DFT results

According to r²SCAN, GeSi₅ (I4̄m2) (uniaxial strain ε = -3% along [110]) has an energy relative to the unstrained structure of 7.484 meV/atom and a stress along the uniaxial loading direction (positive for tension) of -3.788 GPa.
At the r²SCAN+rVV10 level, Y₂NiAuC (P4/mmm) (same cell size and shape as Y₂NiCuC) shows a magnetic moment of 0.00 μB/atom.
At the GGA-PBEsol level, WVGe2Si2 (Cm) shows a cell volume per atom of 13.8 Å3/atom.
At the GGA-PBEsol level, CaIrGaMg (R3m) shows an elastic Debye temperature θ_D of 215.4 K.